DFT results

scandium(III) selenide (Sc2Se3) in No. 15, neutral native Se interstitial, 30-atom cell, Se-rich; PET-OMat-S (machine-learned potential); formation enthalpy 1.16 eV
(010)-oriented Mo3V surface in No. 71, 10.9 Å film; N12 (remark: doubtful: it includes the strain energy of another functional's geometry); surface energy 3.11 J/m²
(010)-oriented Cl2K surface in No. 12, 6.5 Å film; TPSS; E_vac − E_CBM 2.97 eV
Pd3Rh in No. 139; PET-OMat-S (machine-learned potential); enthalpy of formation 0.06 eV per atom
Al4CuNi2Pt in No. 47, neutral Cu antisite on the Al site, 32-atom cell, from the pure elements; PET-OMat-S (machine-learned potential); formation enthalpy 0.73 eV
(100)-oriented GaNTi3 surface in No. 127, 11.3 Å film; HSE06; calculated electronic band gap 0.00 eV
BaGeRhSr in No. 160; PBEsol; V/N 33.9 Å³ per atom
Sc3Rh4Ga in R-3m, Pt substituting for Rh (8-fold site), 1 in 16; r²SCAN; energy of substitution -0.02 eV
(100)-oriented AlIn2PSb2 surface in No. 119, 4.4 Å film; HISS+SOC; calculated electronic band gap 1.71 eV
(100)-oriented InO3Rh perovskite surface, 5.4 Å film; PBEsol; E_vac − E_CBM 5.15 eV
HgPbSe5Sn3 in No. 8; r²SCAN (remark: doubtful: the cells may differ in a second way, such as a distortion that only some of them made, so their differences needn't come from the stated change); average nearest-neighbor distance ⟨d_NN⟩ 2.847 angstrom; lattice constant a 14.20 angstrom; conventional-cell β 117.5 degrees; mean interatomic distance between tin and its 6 nearest neighbouring atoms 3.016 angstrom
Bi4SeTe5 in Imm2; r²SCAN; calculated density 7.767 g/cm3; average nearest-neighbor distance ⟨d_NN⟩ 3.078 angstrom; lattice constant a 4.397 angstrom; b 6.381 angstrom; c-axis length 23.67 angstrom; mean interatomic distance between bismuth and its 6 nearest neighbouring atoms 3.196 angstrom